Calculated properties

At the r²SCAN level, an O atom (bonded to 4 Zn; 3.23 Å from the defect) at an O vacancy (charge +2; the missing O was bonded to 2 In and 2 Zn; nearest metals In at 2.4 Å, In at 2.5 Å, Zn at 2.6 Å, Zn at 2.6 Å and Zn at 3.4 Å) in amorphous indium zinc oxide with an atomic In:Zn ratio of 1:5 (remark: such values missed their lab check; a learned potential made the glass) shows an oxygen-17 quadrupolar coupling C_Q of 2.39 MHz and an asymmetry parameter of the nuclear quadrupole interaction of 0.23.
At the LAK on r2SCAN geometries level, an O atom (bonded to 2 Ga and 1 Zn; 3.25 Å from the defect) at interstitial H (charge -1; as a hydroxyl; nearest metals Ga at 2.3 Å, Ga at 2.5 Å, Ga at 2.6 Å, Zn at 2.7 Å and Ga at 2.9 Å) in amorphous gallium zinc oxide with an atomic Ga:Zn ratio of 5:1 (remark: such values missed their lab check; a learned potential made the glass; metals trap two of the electrons; the sign means little, as η is near 1) shows an oxygen-17 quadrupolar coupling C_Q of 3.97 MHz.
According to r²SCAN, an O atom (bonded to 1 In and 3 Zn; 3.43 Å from the defect) (the lower in coupling of 2 such) at an O vacancy holding one H (charge -1; as H on metal; the missing O was bonded to 1 In and 2 Zn; nearest metals Zn at 1.7 Å, In at 1.9 Å, Zn at 2.0 Å, Zn at 3.1 Å and Zn at 3.4 Å) in amorphous In-Zn oxide (In:Zn = 1:1) (remark: such values missed their lab check; a learned potential made the glass; it may ionize in a larger cell; metals trap two of the electrons, and in HSE06 such forms are almost never as stable as charge +1) has an oxygen-17 quadrupolar coupling C_Q of -1.87 MHz and an asymmetry parameter of the nuclear quadrupole interaction of 0.78.
According to HSE06 on r2SCAN geometries, an O atom (bonded to 3 Ga at 1.88 to 1.90 Å) in amorphous indium gallium oxide with an atomic In:Ga ratio of 1:5 (quenched structure 6, no defects) (remark: such values missed their lab check; a learned potential made the glass) has an oxygen-17 quadrupolar coupling C_Q of 6.08 MHz.
According to HSE06 on r2SCAN geometries, an O atom (bonded to 1 In, 2 Ga and 1 Zn; 2.75 Å from the defect) at an O vacancy holding two H (charge +2; as one H on metal and a hydroxyl; the missing O was bonded to 3 Ga and 1 Zn; nearest metals Ga at 1.8 Å, Ga at 2.0 Å, Ga at 2.4 Å, Zn at 2.7 Å and Ga at 3.5 Å) in a-In–Ga–Zn–O with cation ratio In:Ga:Zn = 1:4:1 (remark: such values missed their lab check; a learned potential made the glass) has an oxygen-17 quadrupolar coupling C_Q of -2.69 MHz.
At the LAK on r2SCAN geometries level, an O atom (bonded to 1 Ga and 2 Zn; 3.09 Å from the defect) at interstitial H (charge -1; as a hydroxyl; nearest metals Zn at 2.4 Å, Zn at 2.5 Å, Ga at 2.6 Å, Zn at 2.7 Å and Ga at 3.2 Å) in amorphous gallium zinc oxide with an atomic Ga:Zn ratio of 1:2 (remark: such values missed their lab check; a learned potential made the glass; the structure isn't a minimum in HSE06; metals trap two of the electrons, and in HSE06 such forms are almost never as stable as charge +1; includes a lasting rearrangement of the glass) shows an oxygen-17 quadrupolar coupling C_Q of 3.00 MHz.
According to HSE06 on r2SCAN geometries, an O atom (bonded to 1 In and 2 Ga at 1.83 to 2.12 Å) in amorphous indium gallium oxide with an atomic In:Ga ratio of 2:1 (quenched structure 3, no defects) (remark: such values missed their lab check; a learned potential made the glass) has an oxygen-17 quadrupolar coupling C_Q of 4.99 MHz.
At the r²SCAN level, an O atom (bonded to 2 Ga and 1 Zn; 2.49 Å from the defect) at interstitial H (charge -1; as H on metal; nearest metals Zn at 1.6 Å, Ga at 2.1 Å, Ga at 2.4 Å, Zn at 3.0 Å and Zn at 3.1 Å) in amorphous Ga-Zn oxide (Ga:Zn = 1:1) (remark: such values missed their lab check; a learned potential made the glass; usually not the lowest form at this charge) shows an oxygen-17 quadrupolar coupling C_Q of 4.85 MHz and an asymmetry parameter of the nuclear quadrupole interaction of 0.34.